Computed values

rev-vdW-DF2 predicts that Sn8S3Se3Te2 [Pm] (uniaxial strain ε = +1.5% along [100]) has a unit-cell edge length a of 4.664 angstrom, a cell parameter along the b axis of 4.166 angstrom, a c-axis lattice parameter of 23.11 angstrom, a density ρ of 5.687 g/cm3, a mean nearest-neighbour distance of 2.750 angstrom and a d_min(Se–first shell) of 2.765 angstrom.
DFT-r2SCAN gives w-BN [P63mc] a unit-cell edge length a of 2.547 angstrom, a c-axis lattice parameter of 4.212 angstrom, a density ρ of 3.485 g/cm3 and a mean nearest-neighbour distance of 1.562 angstrom. Measurements on it find a = 2.55 Å (wurtzite, 300 K) and a density of 3.487 g/cm³ (wurtzite).